| Formula | Symmetry | Theory | Remark | Energy relative to the composition-weighted average of Ti2AlN and Ti2AlC in their P63/mmc forms [meV atom⁻¹] |
|---|---|---|---|---|
| Ti12Al6CN5 | #162 | r2SCAN+rVV10 | doubtful: it includes the strain energy of another functional's geometry | -5.219 |
| Ti12Al6C5N | #162 | r2SCAN+rVV10 | doubtful: it includes the strain energy of another functional's geometry | -5.730 |